Calculated properties

According to RS-DDH, a neutral phosphorus-on-gallium antisite defect (P_Ga) (site 4 of 5) in Ga₅AlNP₅ in Pm (24 atoms per supercell) (remark: doubtful) has a calculated widest gap near the Fermi level of 0.422 eV.
At the r2SCAN+SOC level, a neutral interstitial boron atom (Bᵢ) in Rh₃PtTe₈ in C2/m (36 atoms per supercell) shows a density of states within about 0.4 eV of the Fermi level of 0.359 states/eV per atom.
As measured, undoped CdSe (P63mc) has a band gap of 1.7 eV (bulk). At the HSE06 level, Ca substituting for Cd in wurtzite CdSe in P63mc (1 in 18) shows a calculated widest gap near the Fermi level of 1.684 eV and a calculated gap between filled and empty levels of 1.684 eV.
According to r2SCAN, the (100) surface of NiSi2P3 in Imm2 (5.2 Å film) has a work function of 5.20 eV.